Relaxed structures from a DFT study of these cases:
- an O vacancy with added 2 F near the interface of amorphous SiO2 on β-Ga2O3(-201)
- an O vacancy near the interface of amorphous SiO2 on β-Ga2O3(-201)

They can include metastable forms and reference structures, such as a clean host or a free molecule. Learned potentials proposed many of the starting structures, and made any amorphous part.

A periodic cell (F2Ga60O155Si33), relaxed in HSE06:
250
Lattice="10.5862 0 0 0.3246 10.5813 0 0 0 27.0751" pbc="T T T"
Ga 4.108 6.855 0.299
Ga 8 0.605 0.372
Ga 10.265 2.906 0.658
Ga 1.757 4.78 0.687
O 9.781 1.128 0.847
O 3.51 5.185 0.822
O 5.825 7.193 0.912
O 8.049 9.414 0.91
O 1.434 3.039 1.097
O 8.965 6.54 1.051
O 2.071 0.329 1.202
Ga 6.38 8.854 1.333
O 10.767 8.886 1.277
O 6.943 1.655 1.404
O 3.041 8.014 1.384
O 4.12 2.396 1.479
O 6.295 4.49 1.466
O 5.141 10.126 1.532
O 9.07 3.874 1.585
O 0.836 5.992 1.693
Ga 4.557 4.106 2.207
Ga 0.154 0.092 2.278
Ga 5.322 1.231 2.333
Ga 7.44 3.246 2.3
Ga 6.582 6.117 2.332
Ga 9.033 8.481 2.287
Ga 2.477 2.113 2.394
Ga 1.485 7.563 2.423
Ga 3.525 9.626 2.413
Ga 9.689 5.479 2.539
O 7.201 8.019 2.98
O 0.787 1.546 3.295
O 1.708 9.329 3.329
O 9.529 10.072 3.262
O 2.97 3.704 3.378
O 5.07 5.7 3.375
O 10.033 7.299 3.418
O 3.476 0.76 3.45
O 5.784 2.886 3.453
O 7.952 5.336 3.453
O 6.371 0.115 3.634
O 8.533 2.286 3.652
O 10.716 4.391 3.73
O 4.538 8.555 3.674
O 2.319 6.554 3.788
Ga 8.037 0.617 4.173
Ga 10.227 2.695 4.194
Ga 1.84 4.837 4.222
Ga 4.044 6.891 4.258
Ga 6.192 9.065 4.254
Ga 1.543 9.431 5.225
Ga 3.409 0.943 5.293
Ga 5.601 3.082 5.263
Ga 7.782 5.225 5.294
Ga 9.942 7.329 5.285
O 3.219 9.845 5.838
O 5.092 1.408 5.857
O 7.288 3.554 5.859
O 9.469 5.659 5.885
O 1.034 7.779 5.851
O 0.05 0.041 6.006
O 7.894 0.715 6.047
O 6.593 6.417 6.024
O 8.74 8.517 6
O 2.255 2.142 6.076
O 10.095 2.813 6.064
O 4.445 4.267 6.063
O 1.682 4.926 6.087
O 3.859 7.042 6.103
O 6.027 9.167 6.075
Ga 9.397 10.052 7.043
Ga 6.1 0.363 7.106
Ga 0.679 1.569 7.073
Ga 8.302 2.459 7.082
Ga 2.89 3.687 7.082
Ga 10.51 4.553 7.098
Ga 5.06 5.797 7.086
Ga 2.086 6.682 7.081
Ga 7.212 7.928 7.088
Ga 4.236 8.805 7.109
O 9.489 1.224 8.103
O 6.753 1.885 8.132
O 1.103 3.32 8.141
O 8.953 3.97 8.133
O 3.277 5.432 8.102
O 0.543 6.091 8.121
O 5.46 7.562 8.088
O 2.687 8.215 8.11
O 7.62 9.677 8.073
O 4.849 10.366 8.087
O 1.683 0.488 8.294
O 3.918 2.642 8.33
O 6.101 4.731 8.309
O 8.251 6.827 8.297
O 10.417 8.954 8.253
Ga 9.943 7.284 8.824
Ga 3.358 0.98 8.868
Ga 5.595 3.074 8.938
Ga 7.782 5.149 8.893
Ga 1.51 9.4 8.867
Ga 5.318 7.653 9.945
Ga 7.477 9.789 9.936
Ga 9.331 1.355 9.979
Ga 0.971 3.408 10.015
Ga 3.136 5.534 9.953
O 7.025 8.082 10.438
O 9.182 10.229 10.411
O 4.828 5.97 10.454
O 0.431 1.759 10.568
O 2.642 3.89 10.588
O 3.155 1.164 10.692
O 9.84 7.305 10.685
O 4.25 8.895 10.713
O 1.344 9.424 10.707
O 5.992 0.322 10.773
O 5.54 3.225 10.793
O 7.668 5.203 10.762
O 2.07 6.777 10.798
O 10.384 4.557 10.919
O 8.197 2.42 11
Ga 8.022 7 11.605
Ga 10.239 9.199 11.632
Ga 5.763 4.894 11.748
Ga 0.502 6.18 11.671
Ga 4.629 10.551 11.72
Ga 2.739 8.373 11.765
Ga 1.486 0.717 11.888
Ga 6.532 1.814 11.901
Ga 8.783 4.016 11.892
Ga 3.616 2.81 11.954
O 8.687 8.606 12.519
O 6.378 6.437 12.595
O 3.018 10.041 12.636
O 10.429 0.161 12.677
O 4.825 1.545 12.695
O 4.224 4.42 12.81
O 0.723 7.868 12.837
O 1.985 2.316 12.877
O 8.995 5.887 12.918
O 1.433 5.166 12.986
O 7.582 0.685 13.127
O 6.977 3.639 13.116
O 3.724 7.296 13.052
O 9.713 3.017 13.29
F 5.782 9.329 13.276
Ga 9.264 1.255 13.534
Ga 3.107 5.676 13.541
Ga 0.862 3.533 13.66
Ga 7.638 9.491 13.685
Ga 5.468 7.465 13.818
Si 8.436 6.466 14.39
O 7.351 7.706 14.492
Si 0.549 7.873 14.464
Si 6.965 3.786 14.771
O 1.652 6.849 15.049
O 9.756 7.205 15.015
O 0.84 9.367 14.983
O 7.851 5.127 15.124
O 9.446 0.719 15.435
O 7.481 2.381 15.418
O 0.758 4.159 15.38
F 7.742 10.204 15.442
O 5.5 4.028 15.452
O 4.807 7.319 15.48
O 3.143 5.137 15.597
Si 1.505 5.463 15.902
Si 0.531 10.53 16.061
O 1.299 1.113 16.299
Si 7.871 1.089 16.342
O 3.311 2.772 16.422
Si 4.195 4.111 16.376
Si 4.812 8.112 16.842
O 3.82 9.417 16.919
O 6.314 8.614 17.217
O 6.602 0.607 17.324
Si 2.2 2.02 17.317
O 0.936 5.883 17.324
O 0.31 9.707 17.417
O 8.817 1.605 17.582
O 4.455 4.611 17.892
O 4.222 7.182 18.047
O 7.987 4.03 18.129
Si 6.586 9.867 18.206
O 3.05 1.099 18.307
O 1.349 3 18.286
Si 3.691 10.116 18.39
O 9.079 6.312 18.576
Si 10.696 6.241 18.668
Si 8.415 2.608 18.769
Si 4.844 5.914 18.806
O 6.446 6.086 18.783
Si 0.812 9.251 18.891
Si 7.851 5.365 19.037
O 5.178 10.007 19.047
O 0.597 7.682 19.144
O 2.384 9.507 19.137
O 7.828 9.499 19.188
O 7.122 2.118 19.611
O 9.729 2.775 19.695
Si 0.604 3.459 19.664
O 0.493 5.07 19.695
O 10.406 10.083 19.855
O 4.281 5.871 20.319
Si 8.897 9.762 20.371
O 7.892 4.92 20.591
O 1.338 3.096 21.034
Si 6.955 1.546 21.117
O 8.074 0.413 21.263
O 5.493 0.893 21.324
O 9.065 8.503 21.372
O 3.321 10.253 21.709
Si 4.383 5.573 21.924
Si 7.301 4.355 21.994
Si 4.111 0.818 22.15
O 3.489 2.283 22.08
O 7.33 2.744 22.12
O 5.737 4.723 22.136
Si 2.305 3.334 22.299
O 3.025 4.78 22.33
O 0.889 8.765 22.52
Si 9.839 8.624 22.796
Si 2.159 9.763 22.795
O 4.512 6.856 22.906
O 8.267 4.951 23.129
O 1.178 0.574 23.251
O 9.315 9.97 23.536
O 9.358 7.322 23.623
O 4.469 0.562 23.705
O 1.468 3.076 23.688
O 3.042 9.185 24.012
Si 8.271 6.215 24.132
O 6.741 6.66 24.244
Si 0.936 1.698 24.362
Si 5.228 7.197 24.352
O 5.528 8.789 24.555
Si 4.383 9.893 24.622
O 9.95 1.588 24.736
Si 9.01 0.243 24.901
O 8.697 5.766 25.608
O 4.304 6.725 25.572
O 7.691 0.742 25.651
O 1.703 1.387 25.768
O 9.914 9.719 25.956
O 4.083 10.411 26.126
O 10.787 7.23 26.303
O 1.79 9.351 26.325
Si 2.26 0.138 26.652
O 10.704 4.64 26.716
Si 0.357 8.773 26.703
Si 9.768 6.033 26.765

A periodic cell (F2Ga60O155Si33), relaxed in HSE06:
250
Lattice="10.5862 0 0 0.3246 10.5813 0 0 0 27.0751" pbc="T T T"
Ga 4.114 6.859 0.296
Ga 8.006 0.612 0.375
Ga 10.271 2.917 0.652
Ga 1.763 4.789 0.688
O 3.515 5.193 0.832
O 9.785 1.139 0.853
O 5.831 7.201 0.913
O 8.055 9.422 0.915
O 1.438 3.049 1.105
O 8.97 6.553 1.062
O 2.076 0.334 1.208
Ga 6.386 8.862 1.33
O 10.774 8.891 1.281
O 6.951 1.663 1.409
O 3.052 8.02 1.385
O 4.125 2.405 1.479
O 6.3 4.5 1.466
O 5.148 10.134 1.533
O 9.08 3.884 1.588
O 0.843 6.001 1.694
Ga 4.562 4.115 2.207
Ga 0.162 0.1 2.275
Ga 5.326 1.239 2.332
Ga 7.446 3.257 2.297
Ga 6.589 6.128 2.331
Ga 9.041 8.485 2.287
Ga 2.483 2.122 2.396
Ga 1.496 7.571 2.421
Ga 3.533 9.633 2.411
Ga 9.697 5.49 2.542
O 7.206 8.027 2.982
O 0.795 1.553 3.298
O 1.718 9.335 3.326
O 9.536 10.081 3.261
O 2.979 3.711 3.385
O 5.08 5.707 3.381
O 10.04 7.308 3.424
O 3.486 0.77 3.451
O 5.788 2.897 3.452
O 7.959 5.348 3.452
O 6.372 0.125 3.636
O 8.536 2.3 3.652
O 0.139 4.406 3.734
O 4.544 8.565 3.678
O 2.327 6.564 3.792
Ga 8.041 0.627 4.16
Ga 10.233 2.708 4.182
Ga 1.85 4.848 4.226
Ga 4.052 6.9 4.261
Ga 6.199 9.073 4.255
Ga 1.558 9.435 5.217
Ga 3.426 0.952 5.292
Ga 5.602 3.1 5.257
Ga 7.785 5.247 5.29
Ga 9.951 7.337 5.287
O 3.228 9.858 5.839
O 5.104 1.428 5.864
O 7.29 3.575 5.852
O 9.472 5.67 5.891
O 1.041 7.791 5.856
O 0.062 0.049 5.989
O 7.901 0.728 6.037
O 6.6 6.436 6.027
O 8.745 8.525 6
O 2.276 2.158 6.074
O 10.106 2.829 6.054
O 4.45 4.282 6.068
O 1.69 4.941 6.093
O 3.867 7.053 6.106
O 6.035 9.182 6.078
Ga 0.701 1.577 7.042
Ga 8.309 2.479 7.048
Ga 9.406 10.056 7.019
Ga 6.111 0.378 7.108
Ga 2.902 3.702 7.091
Ga 10.519 4.569 7.101
Ga 5.067 5.813 7.089
Ga 2.092 6.694 7.087
Ga 7.217 7.946 7.096
Ga 4.245 8.819 7.112
O 9.508 1.234 8.049
O 6.785 1.9 8.14
O 1.115 3.337 8.138
O 8.959 3.97 8.141
O 3.285 5.444 8.113
O 0.543 6.113 8.123
O 5.468 7.575 8.094
O 2.694 8.229 8.107
O 7.626 9.701 8.078
O 4.852 10.385 8.084
O 1.684 0.505 8.29
O 3.932 2.655 8.345
O 6.112 4.744 8.303
O 8.26 6.847 8.3
O 10.419 8.979 8.258
Ga 9.948 7.307 8.837
Ga 3.36 0.992 8.877
Ga 5.614 3.085 8.939
Ga 7.791 5.169 8.885
Ga 1.521 9.412 8.865
Ga 9.373 1.363 9.875
Ga 7.455 9.851 9.946
Ga 0.983 3.44 10.009
Ga 3.16 5.544 9.967
Ga 5.329 7.665 9.953
O 7.029 8.131 10.439
O 9.171 10.282 10.416
O 4.852 5.976 10.461
O 0.427 1.794 10.562
O 2.658 3.896 10.595
O 5.945 0.396 10.737
O 3.116 1.162 10.696
O 9.844 7.351 10.7
O 4.245 8.908 10.695
O 1.346 9.434 10.705
O 5.632 3.256 10.791
O 7.69 5.237 10.754
O 2.088 6.797 10.786
O 10.413 4.63 10.875
O 8.362 2.378 11.134
Ga 8.01 7.071 11.633
Ga 10.238 9.195 11.628
Ga 0.542 6.212 11.68
Ga 4.615 10.558 11.716
Ga 5.754 4.907 11.797
Ga 2.755 8.374 11.77
Ga 1.498 0.706 11.881
Ga 6.424 1.873 11.945
Ga 8.826 4.168 11.883
Ga 3.531 2.85 12.023
O 8.683 8.669 12.548
O 10.416 0.193 12.64
O 6.384 6.466 12.594
O 3.016 10.037 12.643
O 4.734 1.574 12.702
Ga 9.155 1.462 12.773
O 4.193 4.452 12.828
O 0.716 7.857 12.844
O 1.926 2.322 12.896
O 8.966 5.922 12.923
O 7.534 0.738 13.025
O 1.444 5.164 12.995
O 6.909 3.626 13.135
O 3.728 7.305 13.05
F 5.805 9.317 13.16
O 9.69 3.137 13.265
Ga 3.093 5.714 13.624
Ga 0.836 3.553 13.713
Ga 7.661 9.579 13.745
Ga 5.481 7.512 13.814
Si 8.397 6.468 14.416
O 7.357 7.745 14.509
Si 0.528 7.851 14.477
Si 6.921 3.745 14.805
O 9.751 7.15 15.03
O 0.806 9.342 14.976
O 7.769 5.132 15.113
O 1.65 6.829 15.054
F 7.12 10.467 15.248
O 0.709 4.18 15.42
O 7.482 2.381 15.464
O 5.435 3.941 15.476
O 4.801 7.281 15.458
O 9.115 0.21 15.671
O 3.111 5.112 15.651
Si 1.477 5.467 15.954
Si 0.365 10.385 16.141
O 1.043 1.083 16.328
Si 7.825 1.039 16.366
O 3.171 2.718 16.398
Si 4.126 4.017 16.402
Si 4.787 8.031 16.849
O 3.786 9.322 16.943
Si 2.055 1.942 17.29
O 6.284 8.522 17.258
O 6.675 0.492 17.428
O 0.909 5.915 17.366
O 0.419 9.474 17.461
O 8.796 1.676 17.559
O 4.423 4.493 17.924
O 4.179 7.061 18.011
O 2.942 1.003 18.233
O 8.031 4.069 18.166
O 1.286 2.943 18.306
Si 6.574 9.762 18.256
Si 3.66 10.047 18.399
O 9.065 6.36 18.641
Si 10.68 6.218 18.737
Si 8.403 2.62 18.774
Si 4.817 5.822 18.805
O 6.413 6.039 18.785
Si 0.849 9.146 18.976
Si 7.844 5.386 19.077
O 5.149 9.972 19.054
O 2.415 9.425 19.234
O 0.643 7.594 19.322
O 7.788 9.362 19.258
O 7.089 2.151 19.607
Si 0.563 3.394 19.692
O 0.441 5.001 19.714
O 9.689 2.719 19.756
O 10.393 10.026 19.85
O 4.272 5.813 20.326
Si 8.887 9.715 20.385
O 7.871 4.948 20.633
O 1.336 3.052 21.049
Si 6.951 1.545 21.1
O 8.065 0.403 21.226
O 5.489 0.892 21.322
O 9.063 8.483 21.415
O 3.319 10.258 21.734
Si 4.375 5.548 21.936
Si 7.292 4.342 22.02
O 3.494 2.282 22.115
O 7.336 2.729 22.123
Si 4.118 0.817 22.163
O 5.725 4.697 22.176
Si 2.297 3.322 22.311
O 3.006 4.773 22.346
O 0.89 8.76 22.553
Si 9.842 8.615 22.827
Si 2.161 9.761 22.816
O 4.508 6.845 22.906
O 8.262 4.931 23.162
O 1.172 0.568 23.276
O 9.311 9.973 23.548
O 4.492 0.552 23.714
O 1.459 3.076 23.703
O 9.36 7.316 23.661
O 3.049 9.184 24.03
Si 8.266 6.205 24.149
O 6.736 6.651 24.252
Si 0.93 1.7 24.376
Si 5.223 7.186 24.351
O 5.528 8.775 24.574
Si 4.392 9.89 24.631
O 9.944 1.595 24.753
Si 9.006 0.249 24.908
O 8.684 5.762 25.632
O 4.297 6.712 25.573
O 7.685 0.746 25.659
O 1.699 1.394 25.784
O 9.914 9.731 25.968
O 4.087 10.416 26.134
O 10.785 7.237 26.307
O 1.792 9.356 26.332
Si 2.263 0.142 26.656
O 10.709 4.649 26.72
Si 0.359 8.78 26.706
Si 9.768 6.04 26.771
